Calculated properties

Q: What does HSE06 hybrid DFT give for a random alloy of Ni0.75Fe0.25WO4 [P2/c]?
A: The computed band gap is 2.05 eV.

Q: What does r2SCAN meta-GGA give for the orthorhombic Tl2Fe3S4(101) surface [Ibam] (S-terminated, with S beneath)?
A: The surface energy is 0.59 J/m2.

Task: estimate the r2SCAN meta-GGA result for Sb at infinite dilution in cubic Ti3TaN4 [Pm-3m] (remark: it replaces Ta).
Answer: heat of solution at saturation 5.28 eV and change of volume 5.1 Å³ per solute atom

Q: What does r²SCAN with HSE06 band edges give for v_{F} in hexagonal Mg3(BO3)F3 [P6_3/m]?
A: The emission width at 300 K (hole capture at charge 0) is 0.86 eV.